Q: What does r2SCAN give for a (112) slab of triclinic Ca1 N5 O1 Ta3 (No. 1)?
A: The surface energy is 1.40 J/m².

Q: What does r2SCAN give for a (10-12) slab of trigonal As1 Br1 I6 Mg2 (No. 147)?
A: The surface energy is 0.08 J/m².

Q: What does r2SCAN give for the (10-1) surface of Na4Al2TaNbO10 (Pm)?
A: The surface energy is 1.18 J/m².

Q: What does r2SCAN give for the (111) surface of MnFe6Co2 (C2/m)?
A: The surface energy is 2.45 J/m².

Task: estimate the r2SCAN+rVV10 result for the (010) surface of Sb3O3(BO3) (P21).
Answer: surface energy 0.27 J/m²

Q: What does r2SCAN give for a (11-22) slab of trigonal Be10 N2 O7 (No. 156)?
A: The surface energy is 2.15 J/m².

Q: What does r2SCAN give for a (100) slab of cubic Cu3 Ge2 P6 Si3 (No. 217)?
A: The surface energy is 1.13 J/m².

Task: estimate the r2SCAN result for a (01-1) slab of triclinic Ag2 Ga1 In1 Se1 Te3 (No. 1).
Answer: surface energy 0.28 J/m²

Q: What does r2SCAN give for a (20-1) slab of monoclinic Hg3 O6 V2 (No. 12)?
A: The surface energy is 0.25 J/m².

Task: estimate the r2SCAN+rVV10 result for the (113) surface of KAcS2 (P4/mmm) (remark: perhaps lowered by a distortion).
Answer: surface energy 0.59 J/m²

Task: estimate the r2SCAN result for a (001) slab of orthorhombic Ni1 Rh2 Y3 (No. 62) (NSP calculation).
Answer: surface energy 1.28 J/m²

Task: estimate the r2SCAN result for a (20-1) slab of monoclinic Li3 Lu4 Na3 O9 (No. 8) (remark: may be polar).
Answer: surface energy 1.08 J/m²

Task: estimate the r2SCAN+U result for a (100) slab of monoclinic Cr1 Hf1 O6 Sb1 (No. 14).
Answer: surface energy 1.56 J/m²

Q: What does r2SCAN give for a (111) slab of monoclinic Ge5 O12 Pb1 (No. 3)?
A: The surface energy is 1.16 J/m².

Q: What does r2SCAN+rVV10 give for a (011) slab of uzonite (As4S5)?
A: The surface energy is 0.17 J/m².

Task: estimate the r2SCAN result for a (010) slab of monoclinic H1 P1 Pt1 S1 (No. 7).
Answer: surface energy 1.03 J/m²

Task: estimate the r2SCAN+rVV10 result for the (101) surface of (NO)(BF4) (Pnma).
Answer: surface energy 0.26 J/m²

Task: estimate the r2SCAN result for a (10-11) slab of rhombohedral Nb3 O6 Ti1 (No. 148).
Answer: surface energy 0.92 J/m²

Q: What does r2SCAN give for a (01-12) slab of rhombohedral Nb1 Se1 (No. 166)?
A: The surface energy is 0.08 J/m².

Q: What does r2SCAN give for a (113) slab of tetragonal Al1 Cu1 Fe4 S8 (No. 81)?
A: The surface energy is 0.64 J/m².

Q: What does r2SCAN+rVV10 give for the (321) surface of Ba4PdP2 (I-42d)?
A: The surface energy is 0.69 J/m².

Q: What does r2SCAN give for a (010) slab of monoclinic Al6 Ba2 O16 Si2 Sr1 (No. 5) (remark: may be polar)?
A: The surface energy is 1.42 J/m².

Q: What does r2SCAN give for a (210) slab of cubic Ca1 Cd1 Cs2 F6 (No. 225)?
A: The surface energy is 0.62 J/m².

Q: What does r2SCAN give for a (101) slab of monoclinic Bi2 Ca6 Ru1 (No. 14)?
A: The surface energy is 0.47 J/m².